Computed values

PET-OMAD-S (machine-learned potential) gives Al7InN2As6 (Pmm2) (remark: without LO-TO splitting) a top zone-centre optical mode of 551 1/cm.
PET-OMat-S (machine-learned potential) predicts that Sn2CuCo2Ni (Immm) (remark: without LO-TO splitting) has a top zone-centre optical mode of 239 1/cm.
EAM (force field) predicts that NiCu4 (I4/mmm) (remark: without LO-TO splitting) has a top zone-centre optical mode of 276 1/cm.
PET-OMAD-S (machine-learned potential) gives TaTiSi (I4/mmm) (remark: without LO-TO splitting) a top zone-centre optical mode of 377 1/cm.
PET-MAD-S 1.6 (machine-learned potential) predicts that TiHfAsP (P6_3mc) (remark: without LO-TO splitting) has a top zone-centre optical mode of 394 1/cm.
PBEsol predicts that Sn3Pb3S4Se2 (P3m1) (remark: without LO-TO splitting) has a top zone-centre optical mode of 231 1/cm.
MACE-MPA-0 (machine-learned potential) gives GaAlInPtSc4 (R3m) (remark: without LO-TO splitting) a top zone-centre optical mode of 254 1/cm.
EAM (force field) predicts that Cu5Ag4Ti (P3m1) (remark: without LO-TO splitting) has a top zone-centre optical mode of 255 1/cm.
PET-OMat-S (machine-learned potential) predicts that Ga2NiP3 (Cm) (remark: without LO-TO splitting) has a top zone-centre optical mode of 373 1/cm.
PBEsol gives TaW2Ag (Fm-3m) (remark: without LO-TO splitting) a top zone-centre optical mode of 179 1/cm.
CHGNet 0.3.0 (machine-learned potential) predicts that Co2MgF6 (P-31m) (remark: doubtful: it relaxed to a cell whose proportions differ from the given one's by over 8%; without LO-TO splitting) has a top zone-centre optical mode of 363 1/cm.
PBEsol gives In8AuSc2 (P4/mmm) (remark: without LO-TO splitting) a top zone-centre optical mode of 178 1/cm.
rVV10 gives CBr3F (Pnma) (at 1.5 GPa) (remark: without LO-TO splitting) a top zone-centre optical mode of 969 1/cm.
r²SCAN+D3(BJ) gives C46H44N6Se2 (P-1) (remark: without LO-TO splitting) a top zone-centre optical mode of 3251 1/cm.
MACE-MPA-0 (machine-learned potential) predicts that Sn3CuAgPd7 (Imm2) (remark: without LO-TO splitting) has a top zone-centre optical mode of 176 1/cm.
rev-vdW-DF2 predicts that KHCl2 (P2_1/m) (remark: without LO-TO splitting) has a top zone-centre optical mode of 2203 1/cm.